Simulation summary

PBEsol predicts that Mg2Ge4TeS2Se3 (Cm) has a volume of 21.3 Å³ per atom.

r2SCAN predicts that TaGe2 (P6222) (+2.25% shear strain between [0001] and [1-100]) has a mean distance to the nearest neighbour of 2.652 Å, a shortest distance from Ta to its first shell of neighbours of 2.658 Å and a longest distance from Ta to its first shell of neighbours of 2.896 Å.